Simulation summary

Q: What does GGA-PBEsol give for vacancy-compensated Ba-doped Pca2₁ Hf$_{0.5}$Zr$_{0.5}$O$_2$, Ba on 3.12% of cation sites and vacancies on 1.56% of O sites ((001)-oriented film, ε = -1% (biaxial), one Zr$_{16}$Hf$_{15}$BaO$_{63}$ special quasirandom structure, monodomain, x1 along the long cell axis, x3 along P referenced to fluorite) (remark: not checked against measurements)?
A: The out-of-plane d$_{33}$,f of a substrate-clamped film is -3.22 pm/V.

Q: What does TASK on r2SCAN+rVV10 geometries give for a short-circuited W(110)/Hf$_{0.5}$Zr$_{0.5}$O$_2$(001)/W(110) capacitor with a polar Pca2_1 film (abrupt single-domain model, ordered alloy of 8 cation layers, bcc W coherently strained to the film, cubic fluorite as the polarization reference, 1/2 ML of F added at the top interface (1 ML = one per outermost cation)) (remark: not checked against measurements; such voltages were far off in lab checks, mostly with the wrong sign)?
A: The top-minus-bottom electron barrier asymmetry at D = 0, expressed as a voltage is -0.08 V.

Task: estimate the ωB97M-V/SMD//B3LYP-D4 with no outer waters result for aqueous [TeO(C2H3O2)(OH)4]⁻ (octahedral, singlet, ligand bound by 1 carboxyl O; ligand, in any protonation state: acetate).
Answer: IAO net charge q(Te) 2.77 e, intrinsic atomic orbital charge on the acetate ligand -0.57 e, mean q$_{IAO}$ per OH ligand -0.52 e, IAO charge on the oxo ligand -1.14 e and net atomic charge of the most positive H from IAO population analysis 0.409 e

Task: estimate the ωB97M-V/SMD//B3LYP-D4 with no outer waters result for the [TiF$_5$(H$_2$O)]⁻(aq) → [TiF$_5$]⁻(aq) step (octahedral → TBP, both in the singlet state) (stoichiometry completed with H₂O(l)) (remark: not checked against measurements).
Answer: standard Gibbs free energy change at 25 °C 12.3 kJ/mol

Task: estimate the LAK on r2SCAN geometries result for an O atom (neighbours Ga at 1.86 Å (which has 4 O), Ga at 1.87 Å (3 O), Ga at 1.94 Å (4 O); 3.0 Å from the defect) at an O vacancy holding two H (charge +1; as H2; the missing O was bonded to 1 Ga and 2 Zn; nearest metals Ga at 1.8 Å, Zn at 2.6 Å, Zn at 2.8 Å, In at 3.1 Å and Ga at 3.7 Å) in low-density a-InGaZnO$_4$ (ρ = 4.75 g/cm³) (remark: a learned potential made the glass; the structure isn't a minimum in HSE06; this form is never the stable one in HSE06).
Answer: s-projected atomic spin population (PAW sphere) 0.005 electrons and p-orbital spin population in the atom's PAW sphere 0.059 electrons

Task: estimate the GGA-PBEsol result for Au migration by the vacancy mechanism in C54 TiSi2 in Fddd (path: the lowest for long-range travel along one line, on Ti's site, paired with a vacancy of Ti) (remark: not checked against measurements).
Answer: diffusion energy barrier 4.41 eV

Task: estimate the optB88-vdW//rev-vdW-DF2 result for the decomposition of surface-bound CH$_3$I to surface-bound CH$_3$ and iodine adatom on Ir(111) (remark: not checked against measurements).
Answer: reaction energy E$_{rxn}$, non-interacting separate adsorbates -1.29 eV

Task: estimate the r2SCAN+rVV10 result for the P21/c monoclinic phase of HfO$_2$ with Mg dopants at 3.12% of cation sites and charge-neutralizing O vacancies at 1.56% of sites (in-plane lattice fixed to the polar phase's (001) plane at -2% biaxial strain, most stable orientation of this phase, one Hf$_{31}$MgO$_{63}$ special quasirandom structure).
Answer: mass per unit volume 10.260 g/cm3 and effective phonon frequency of the polar modes 364 cm⁻¹

Q: What does a mean-field microkinetic model on RPBE//rev-vdW-DF2 (worse than guessing on published processes) give for thermal atomic layer deposition of CoSi from Co$_2$(CO)$_8$ followed by SiH$_3$CH$_3$ on the mixed Co/Si-terminated CoSi(100) surface (doses: 10 Pa for 2 s then 100 Pa for 10 s, with 5 s purges) (remark: this model missed its lab check; growth from the precursor alone may be false; the model has no sink for the precursor's carbon, so any that stays limits growth; saturation is unsure, as dense layers rebuild the surface; unlimited, CVD-like growth from an endless supply of gas, with solid C favoured)?
A: The net growth per cycle (GPC) of Co at 300 °C is 170000 atoms/nm² and the net growth per cycle (GPC) of Si at 300 °C is 170000 atoms/nm².

Q: What does r2SCAN-D4//ωB97X-D3(BJ) give for the gas-phase dissociative electron attachment e⁻ + B(iPr)Cl2 → B(iPr)Cl + Cl⁻ (remark: not checked against measurements)?
A: The thermochemical threshold at 0 K is 1.52 eV.

Task: estimate the r2SCAN+rVV10 result for the reaction N-H* + Ru(EtCp)2 → N-Ru(EtCp)* + EtCpH (Ru(EtCp)2 = bis(ethylcyclopentadienyl)ruthenium) at a full inhibitor layer of dichlorodimethylsilane (bound by SiMe2Cl2 + H* → SiC2H6Cl* + HCl; 2.6 per nm²) on amorphous Si$_3$N$_4$ surface with 4.3 NH$_2$ nm⁻² and 4.3 NH nm⁻² (1.16 nm² supercell) (remark: an unconfirmed saddle; one patch of a glass that a learned potential made; the slab has a lower form).
Answer: Bader net atomic charge of the reacting N at the saddle point -1.71 e, Bader net atomic charge of the reacting H at the saddle point 0.28 e, Bader net atomic charge of the reacting Ru at the saddle point 0.75 e and Bader net atomic charge of the reacting C at the saddle point -0.35 e

Task: estimate the ωB97X-D3(BJ) result for gaseous BMeBr⁺ (singlet, cation of: bromo(methyl)boron).
Answer: Hirshfeld charge on B 0.42 e, q$_{Hirshfeld}$(CH₃) 0.24 e and Hirshfeld charge on Br 0.34 e

Task: estimate the r2SCAN-D4/SMD//B3LYP-D4 with no outer waters result for the uptake of one C$_2$H$_6$O$_2$ molecule by [Ti(OH)$_4$(H$_2$O)$_2$](aq) to produce [Ti(C$_2$H$_5$O$_2$)(OH)$_3$](aq) with loss of 3 H$_2$O (ligand, in any protonation state: ethylene glycol) (remark: not checked against measurements, and ωB97M-V/SMD's mean absolute error on binding constants is 8.1 log units).
Answer: log K$_{eq}$ at 25 °C 4.7

Task: estimate the a collision-limit estimate on r2SCAN-D4//PBE0-D3(BJ) result for the gas-phase reaction MoCl(NH2)4 → Mo(NH2)4 + Cl (remark: not checked against measurements).
Answer: log10 of the upper-bound first-order rate constant (s⁻¹) in the high-pressure limit at 200 °C -25.0, log10 of the upper-bound first-order rate constant (s⁻¹) in the high-pressure limit at 300 °C -18.0 and log10 of the upper-bound first-order rate constant (s⁻¹) in the high-pressure limit at 400 °C -13.0

Q: What does ωB97M-V/SMD//B3LYP-D4 with 12 explicit outer waters give for [Cu(C$_2$HO$_4$)(H$_2$O)$_2$] in aqueous solution (roughly seesaw, singlet, ligand bound by 2 carboxyl O, protonated at carboxyl O; ligand, in any protonation state: oxalate)?
A: The total IAO charge of the explicit outer hydration shell is 0.13 e.

Q: What does rev-vdW-DF2//r2SCAN+rVV10 give for the removal of one surface atom as H2O(g) on amorphous SiO$_2$ with OH (rearranged, 4.1 HF adsorbed per nm²) (1.45 nm² surface cell) (remark: not checked against measurements; a rebuilt layer, which a real surface needn't reach; an upper bound; one patch of a glass that a learned potential made)?
A: The lowest-energy removal cost among the sites examined, any ligands taken off the surface is 0.69 eV.